compound	symmetry	system	theory	remark	result
TiMnSb (100) surface	Pnma	slab thickness = 13.4 Å	GGA-PBEsol	doubtful	γ_surf 1.5 J m⁻²
Cs3RbAg2P2	Pm	Rb_{Ag}^0, supercell size: 32 atoms, reference: pure elements	BLYP	doubtful: it includes the strain energy of another functional's geometry	formation energy 2.0 eV
AgPbSeF (100) surface	P4/nmm	slab thickness = 6.1 Å	GGA-PBEsol	-	electron affinity (EA) 3.9 eV
Zr4NbC5	R-3m	N_{C} (site 1 of 3), x_N = 2.86%	GGA-PBEsol	-	mean density of states in a window of roughly ±0.4 eV centred on EF 0.237 states/eV per atom